First-principles data

amorphous In-Ga-Zn oxide (In:Ga:Zn = 4:1:1), O atom (bonded to 2 In and 1 Ga; 3.72 Å from the defect) at an O vacancy (charge 0; the missing O was bonded to 4 In; nearest metals In at 1.8 Å, In at 2.0 Å, In at 2.4 Å, In at 2.7 Å and In at 3.6 Å) by LAK on r²SCAN geometries (remark: such values missed their lab check; a learned potential made the glass; it may ionize in a larger cell) -> C_Q(¹⁷O) 5.21 MHz